First-principles data

r2SCAN+rVV10 run on pristine (-111) facet of m-HfO2, Zr atom (bonded to 4 N, and to 2 O of the surface) of intact adsorbed Zr(NMe2)4, surface coverage 0.76 nm⁻² finished: shortest bond length Zr-N = 2.06 Å, longest bond length Zr-N = 2.31 Å, shortest bond length Zr-O (to the surface) = 2.18 Å, longest bond length Zr-O (to the surface) = 2.42 Å, height above the adsorbate-free surface's top heavy atom = 1.7 Å